{"formula": "HfO2 (hafnium dioxide)", "sg": "Pca2_1, No. 29", "case": "Al_Hf-F_O associate, charge -1, spin 1/2, on the O site with 3 Hf at a mean 2.10 Å, about C1 symmetry, nucleus: Hf with 7 O at 2.05 to 2.23 Å, 3.42 Å from the atom with the most spin", "xc": "PBEsol on HSE06 geometries", "remark": "hardly checked against measurements for such a metal; this charge is never the stable one; the electron may be partly the host's own; the orbital term is left out, and may be large; the isotropic part lacks core polarization", "isotropic ¹⁷⁷Hf hyperfine coupling a [MHz]": 32.8, "axial ¹⁷⁷Hf hyperfine coupling b (A∥ = a + 2b) [MHz]": -1.09}
{"formula": "HfZrO4", "sg": "Pc", "case": "La on Hf's site next to Ta on Hf's site, polar orthorhombic phase, Hf and Zr in alternate (001) planes, charge -1, spin 1/2, about C1 symmetry, nucleus: Hf with 7 O at 2.04 to 2.27 Å, 5.11 Å from the atom with the most spin", "xc": "DD-PBE0 on HSE06 geometries", "remark": "hardly checked against measurements for such a metal; the isotropic part lacks core polarization", "isotropic ¹⁷⁷Hf hyperfine coupling a [MHz]": 1.25, "axial ¹⁷⁷Hf hyperfine coupling b (A∥ = a + 2b) [MHz]": 0.03}